Simulation summary

r2SCAN gives cubic tricesium hexafluoroaluminate (Fm-3m) (-1% uniaxial strain along [110]) a lowest zone-center optical phonon frequency (negative if imaginary) of -37.31 1/cm, an orientationally averaged electronic relative permittivity ε_r,∞ of 2.209 and a direction-averaged n(0) of 1.486.

AM05 predicts that Pb2ZrHfO6 (P4/mmm) has a computed direct gap E_g,dir of 2.270 eV.